DFT results

r²SCAN+SOC predicts that Al2InP2As in Imm2 has a calculated smallest direct gap of 1.834 eV. HSE06 predicts that AlAgSiTe4 in I-4 (+1.6% uniaxial strain along [001]) has a calculated smallest direct gap of 2.441 eV, a hole mass (harmonic mean over directions) of 0.335 m_e, an energy relative to the unstrained cell of 0.701 meV/atom and a uniaxial stress, positive in tension of 0.462 GPa.